Calculations on a surface Al atom (bonded to 9 Al, and to Co of the adsorbate; 0.1 Å above the adsorbate-free surface's top heavy atom) beside the adsorbed product of the step CoCp2 → Co(C5H5)* + C5H5* on pristine aluminum (111) substrate (coverage 0.91 per nm²) with r2SCAN on r2SCAN+rVV10 geometries (remark: the product may have lower forms) yield a Bader charge of Al (ground state) of 0.58 e and a Bader charge of Al (with the core hole, counting its charge) of -0.88 e.